{"compound": "aluminum nitride (AlN)", "system": "Ca_Al–S_N center, charge +1, spin 1/2, about Cs symmetry, nucleus: Al with 4 N at 1.85 to 1.97 Å, 1.97 Å from the atom with the most spin", "method": "PBEsol on HSE06 geometries", "remark": "the isotropic part lacks core polarization", "isotropic hyperfine parameter a for ²⁷Al [MHz]": -11.9, "²⁷Al anisotropic hyperfine constant b (A∥ = a + 2b) [MHz]": 0.51}
{"compound": "θ-alumina", "space_group": "C2/m, monoclinic", "system": "Mg_Al–Si_Al center, charge +1, spin 1/2, on the Al site with 4 O at a mean 1.77 Å and the Al site with 6 O at a mean 1.93 Å, about C1 symmetry, nucleus: Al with 6 O at 1.87 to 1.96 Å, 1.96 Å from the atom with the most spin", "method": "PBEsol on HSE06 geometries", "remark": "HSE06, which gave the structure, may spread the hole too far; the isotropic part lacks core polarization", "isotropic hyperfine parameter a for ²⁷Al [MHz]": -10.5, "²⁷Al anisotropic hyperfine constant b (A∥ = a + 2b) [MHz]": 0.49}